SmMo6S8 [R-3]
functional: r2SCAN, for the best-conducting or the mean polarisation
remark: above a zero of ε1 at 0.53 eV that is too damped to count
energy of the lowest plasmon for the best-conducting or the mean polarisation: 20.92 eV

Y5Cu2Te2 [Cmce, #64]
functional: r2SCAN+rVV10
bulk modulus: 63 GPa

Ca3PdSi3 (021) surface [Cmcm, #63]
functional: r²SCAN
surface energy: 0.83 J/m2

InAl2N3 [Cmc2_1, #36]
functional: r²SCAN
volume: 11.8 Å³/atom